According to HSE06 on r2SCAN+rVV10 geometries, aluminum- and scandium-doped Pca2_1 ZrO2 with the two dopants on 3.12% and 3.12% of the cation sites respectively and 1.56% of the O sites vacant for charge compensation (stress-free, single Zr30AlScO63 special quasirandom structure, lowest-barrier path found without constraints for polarization reversal in 32 formula units) has a calculated energy band gap (at the transition state) of 5.2 eV.